Calculated properties

| crystal | system | functional | remark | result |
|---|---|---|---|---|
| amorphous oxide with a metal composition of In:Ga:Zn = 3:1:1 | O atom (bonded to 2 In and 1 Ga at 1.86 to 2.19 Å), defect-free, melt-quenched sample 2 | HSE06 on r2SCAN geometries | such values missed their lab check; a learned potential made the glass | NQCC C_Q for ¹⁷O 5.11 MHz |
| gaseous CuFCl | name: chlorofluorocopper | ωB97M-V without VV10//ωB97X-D3(BJ) | not checked against measurements | isotropic static electronic polarizability 5.89 Å^3 |